| formula | space group | method | result | measured |
|---|---|---|---|---|
| BaSe | Pm-3m | HSEsol | calculated least direct gap 2.10 eV; density 5.97 g/cm³; energy above competing phases 163 meV/atom | BaSe (Fm-3m): density 4.937 g/cm³; BaSe (NaCl type, Fm-3m): smallest direct gap 3.66 eV (single crystal, 2 K, direct gap at X point) |
| Cs2LiAcBr6 | Fm-3m | r2SCAN+rVV10 | calculated least direct gap 5.02 eV | - |
| Cu3PSe2S2 | Pmn2_1 | r2SCANh | calculated least direct gap 1.57 eV; density 4.91 g/cm³; energy above competing phases 19 meV/atom | - |
| ordered BaZr0.75Ti0.25O3 | Im-3m | HSE | calculated least direct gap 4.23 eV; density 6.22 g/cm³; energy above competing phases 10 meV/atom | - |